Computed values

r²SCAN+rVV10 run on TaNbV4N6 (Amm2) (remark: doubtful: it includes the strain energy of another functional's geometry) finished: energy of mixing from TaNb5N6 and TaV5N6 in the P-62m structure = 18.41 meV/atom
r²SCAN+rVV10 run on orthorhombic TaNb2V3N6 (#38) (remark: doubtful: it includes the strain energy of another functional's geometry) finished: energy of mixing from TaNb5N6 and TaV5N6 in the P-62m structure = 28.74 meV/atom